Calculations on CaBa₄B₃N₆ in Im3̄m, cubic with r²SCAN yield a σ_abs/V for a small spherical nanoparticle in water at λ = 400–700 nm of 3.7 μm²/μm³ and a σ_abs/V for a small spherical nanoparticle in water at λ = 700–1350 nm of 14 μm²/μm³.
Calculations on CaAu6In2 in C2/m with r²SCAN yield a σ_abs/V for a small spherical nanoparticle in water at λ = 400–700 nm of 17 μm²/μm³ and a σ_abs/V for a small spherical nanoparticle in water at λ = 700–1350 nm of 3.3 μm²/μm³.
Calculations on HoPt3 in Pm-3m with r²SCAN yield a σ_abs/V for a small spherical nanoparticle in water at λ = 400–700 nm of 7.7 μm²/μm³ and a σ_abs/V for a small spherical nanoparticle in water at λ = 700–1350 nm of 5.8 μm²/μm³.
With r²SCAN, we obtain for Ga₂InAg₆ in P1̄, triclinic a σ_abs/V for a small spherical nanoparticle in water at λ = 400–700 nm of 13 μm²/μm³ and a σ_abs/V for a small spherical nanoparticle in water at λ = 700–1350 nm of 2.9 μm²/μm³.
Calculations on AgPd₂Ba in R3̄m, rhombohedral with r²SCAN yield a σ_abs/V for a small spherical nanoparticle in water at λ = 400–700 nm of 22 μm²/μm³ and a σ_abs/V for a small spherical nanoparticle in water at λ = 700–1350 nm of 7.2 μm²/μm³.
Calculations on Au₂Ag₂PtPd₂ in C2/m, monoclinic with r²SCAN yield a σ_abs/V for a small spherical nanoparticle in water at λ = 400–700 nm of 19 μm²/μm³ and a σ_abs/V for a small spherical nanoparticle in water at λ = 700–1350 nm of 4.0 μm²/μm³.
Calculations on Ba3Mg2Ag7 in R-3m with r²SCAN yield a σ_abs/V for a small spherical nanoparticle in water at λ = 400–700 nm of 33 μm²/μm³ and a σ_abs/V for a small spherical nanoparticle in water at λ = 700–1350 nm of 4.1 μm²/μm³.
Calculations on PdZrMg₂ in F4̄3m, cubic with r²SCAN yield a σ_abs/V for a small spherical nanoparticle in water at λ = 400–700 nm of 17 μm²/μm³ and a σ_abs/V for a small spherical nanoparticle in water at λ = 700–1350 nm of 4.1 μm²/μm³.
Calculations on In₂MgBa₂Sb₄ in C2/m, monoclinic with r²SCAN+rVV10 yield a σ_abs/V for a small spherical nanoparticle in water at λ = 400–700 nm of 11 μm²/μm³ and a σ_abs/V for a small spherical nanoparticle in water at λ = 700–1350 nm of 9.1 μm²/μm³.
Calculations on CoPd2Pt in P4mm with r²SCAN yield a σ_abs/V for a small spherical nanoparticle in water at λ = 400–700 nm of 14 μm²/μm³ and a σ_abs/V for a small spherical nanoparticle in water at λ = 700–1350 nm of 2.8 μm²/μm³.
Calculations on Zn₅AuPd in P4/mmm, tetragonal with r²SCAN yield a σ_abs/V for a small spherical nanoparticle in water at λ = 400–700 nm of 20 μm²/μm³ and a σ_abs/V for a small spherical nanoparticle in water at λ = 700–1350 nm of 1.7 μm²/μm³.
Calculations on GaAu₂Ag₈ in C2/m, monoclinic with r²SCAN yield a σ_abs/V for a small spherical nanoparticle in water at λ = 400–700 nm of 35 μm²/μm³ and a σ_abs/V for a small spherical nanoparticle in water at λ = 700–1350 nm of 1.2 μm²/μm³.
Calculations on CuYbSb₂ in P4/nmm, tetragonal with r²SCAN yield a σ_abs/V for a small spherical nanoparticle in water at λ = 400–700 nm of 21 μm²/μm³ and a σ_abs/V for a small spherical nanoparticle in water at λ = 700–1350 nm of 6.0 μm²/μm³.
Calculations on Sc2HfPt3Ge3 in Amm2 with r²SCAN yield a σ_abs/V for a small spherical nanoparticle in water at λ = 400–700 nm of 13 μm²/μm³ and a σ_abs/V for a small spherical nanoparticle in water at λ = 700–1350 nm of 5.8 μm²/μm³.
Calculations on Cu₄SrSbP₂ in P4/mmm, tetragonal with r²SCAN yield a σ_abs/V for a small spherical nanoparticle in water at λ = 400–700 nm of 20 μm²/μm³ and a σ_abs/V for a small spherical nanoparticle in water at λ = 700–1350 nm of 11 μm²/μm³.
Calculations on PdLa₂Si₃ in P6/mmm, hexagonal with r²SCAN yield a σ_abs/V for a small spherical nanoparticle in water at λ = 400–700 nm of 13 μm²/μm³ and a σ_abs/V for a small spherical nanoparticle in water at λ = 700–1350 nm of 5.3 μm²/μm³.
Calculations on ZnTiSc₂O in P4/mmm, tetragonal with r²SCAN yield a σ_abs/V for a small spherical nanoparticle in water at λ = 400–700 nm of 16 μm²/μm³ and a σ_abs/V for a small spherical nanoparticle in water at λ = 700–1350 nm of 4.8 μm²/μm³.
With r²SCAN, we obtain for Al₂Ag₇Sr₃ in R3̄m, rhombohedral a σ_abs/V for a small spherical nanoparticle in water at λ = 400–700 nm of 34 μm²/μm³ and a σ_abs/V for a small spherical nanoparticle in water at λ = 700–1350 nm of 3.5 μm²/μm³.
With r²SCAN, we obtain for AgPt₂B in Cmcm, orthorhombic a σ_abs/V for a small spherical nanoparticle in water at λ = 400–700 nm of 16 μm²/μm³ and a σ_abs/V for a small spherical nanoparticle in water at λ = 700–1350 nm of 4.6 μm²/μm³.
With r²SCAN, we obtain for La2Rh4PdAs3 in P-4m2 a σ_abs/V for a small spherical nanoparticle in water at λ = 400–700 nm of 16 μm²/μm³ and a σ_abs/V for a small spherical nanoparticle in water at λ = 700–1350 nm of 5.4 μm²/μm³.
Calculations on Ni₆Nb₄Ta₃ in R3̄m, rhombohedral with r²SCAN yield a σ_abs/V for a small spherical nanoparticle in water at λ = 400–700 nm of 12 μm²/μm³ and a σ_abs/V for a small spherical nanoparticle in water at λ = 700–1350 nm of 3.8 μm²/μm³.
Calculations on ZnPd₄Ca₂Ge₃ in P4̄m2, tetragonal with r²SCAN yield a σ_abs/V for a small spherical nanoparticle in water at λ = 400–700 nm of 34 μm²/μm³ and a σ_abs/V for a small spherical nanoparticle in water at λ = 700–1350 nm of 4.9 μm²/μm³.
With r²SCAN, we obtain for AgSb2As in P4mm a σ_abs/V for a small spherical nanoparticle in water at λ = 400–700 nm of 8.2 μm²/μm³ and a σ_abs/V for a small spherical nanoparticle in water at λ = 700–1350 nm of 2.0 μm²/μm³.
Calculations on ZrPdAl in P-62m with r²SCAN yield a σ_abs/V for a small spherical nanoparticle in water at λ = 400–700 nm of 14 μm²/μm³ and a σ_abs/V for a small spherical nanoparticle in water at λ = 700–1350 nm of 3.7 μm²/μm³.